Computed values

(010) Cu2HgGeS3Te surface [Cm], 11.9 Å film by rev-vdW-DF2 → electron affinity 5.0 eV
(100) triuranium octoxide surface [Cmmm], 3.5 Å film by HSE06 (remark: doubtful) → electron affinity 4.7 eV
LiAlP2S6 [C2/c], nanosheet, 1 layer by LDA → electron affinity 3.9 eV
(010) Cd3Se2Te surface [Fdd2], 6.6 Å film by HSE06 → electron affinity 3.7 eV
(11-20) Hg2Zn2S3Te surface [P3m1], 8.1 Å film by PBEsol → electron affinity 4.3 eV
(11-20) SrZnSi surface [P6_3/mmc], 8.5 Å film by PBEsol → electron affinity 3.2 eV
Cu2GeS2Se [Imm2], (010) surface, 22.4 Å film by r2SCAN+D3(BJ) → electron affinity 4.6 eV
InGa3P3Sb [P3m1], (11-20) surface, 4.0 Å film by HSE06 → electron affinity 3.5 eV
In6TeS2Se3 [Cm], sheet, 1 layer by r2SCAN+D3(BJ) (remark: doubtful) → electron affinity 4.1 eV
(010) CsCuAs surface [C2/m], 6.2 Å film by PBEsol → electron affinity 3.1 eV
RhTeCl, point defect Cl_Te⁰ in a sheet, 36-atom cell by HISS (remark: doubtful) → electron affinity 4.3 eV
(110) barium hexafluorosilicate surface [Fm-3m], 9.0 Å film by PBEsol → electron affinity 2.3 eV
(001) MgCd2S3 surface [Immm], 11.3 Å film by rev-vdW-DF2 → electron affinity 5.2 eV
(010) Cd3ZnS3Se surface [Cm], 4.1 Å film by PBEsol → electron affinity 3.7 eV
WMo2Se3Te3 [Cm], nanosheet, 1 layer by vdW-DF-cx (remark: doubtful) → electron affinity 3.6 eV
(11-20) Sc2CS surface [P6_3/mmc], 5.1 Å film by r2SCAN → electron affinity 3.4 eV